First-principles data

At the PBE+D3(BJ) level, an ultrathin sheet of Li$_{3}$AuH$_{4}$O$_{4}$ in Cm (2 layers thick) shows a cleavage energy of 1.24 J/m2.
At the MACE-MPA-0+D3(BJ) (machine-learned potential) level, a nanosheet of Sb2SSeTe in R3m (1 layer) shows a cleavage energy of 0.48 J/m2.
At the optB88-vdW level, an ultrathin sheet of WReSe$_{4}$ in Cm (1-layer) shows a cleavage energy of 0.41 J/m2.
At the PBE+D3(BJ) level, an ultrathin sheet of gamma-GaSe in R3m (1-layer) shows a cleavage energy of 0.30 J/m2.
At the DFT-LDA level, an ultrathin sheet of PbNiI$_{4}$ in C2/m (1-layer) shows a cleavage energy of 0.14 J/m2.
According to PBE+D3(BJ), an ultrathin sheet of SnSSe in P2/m (2 layers thick) has a cleavage energy of 0.35 J/m2.
According to PBE+D3(BJ), a sheet of MoSSe in Cm (1 layer) has a cleavage energy of 0.54 J/m2.
According to PBE+D3(BJ), an ultrathin sheet of TaSSe in R3m (4 layers thick) has a cleavage energy of 0.59 J/m2.